DFT results

When Lu2Mo2C3 (C2/m) is calculated with r2SCAN (remark: metallic, and in good metals electrons carry most of the heat), the B/G ratio is 1.83, the longitudinal sound velocity vL is 5.54 km s⁻¹, the S-wave velocity VS is 3.11 km s⁻¹, the Debye-averaged speed of sound is 3.47 km s⁻¹, the Debye temperature is 428 K and the amorphous limit of the lattice thermal conductivity is 1.1 W m-1 K-1.
When lanthanum silver oxysulfide (P4/nmm) is calculated with r2SCAN, the calculated Eg^dir is 1.77 eV.
We ran r2SCAN on wadeite-type Rb2SnSi3O9 and found that its electron density-of-states effective mass is 0.47 m_0, its conduction-band effective DOS at 300 K is 8e+18 per cm³, its energy difference between the first and second conduction bands is 1.58 eV, its effective mass of a hole (m*h) is 3.2 m_0, its mh* (DOS) is 6.2 m_0 and its effective density of states for holes at T = 300 K is 3.9e+20 per cm³.
When barium magnesium tin oxide (Ba3MgSn2O9) (P-3m1) is calculated with r2SCAN, the number of 5p electrons per barium atom in filled states is 5.9, the Ba 5p-band center vs. EF (occupied states) is -10.25 eV, the number of 5s electrons per tin atom in filled states is 0.6, the Sn 5s-band center vs. EF (occupied states) is -6.28 eV, the number of 5p electrons per tin atom in filled states is 0.9 and the Sn 5p-band center vs. EF (occupied states) is -3.59 eV.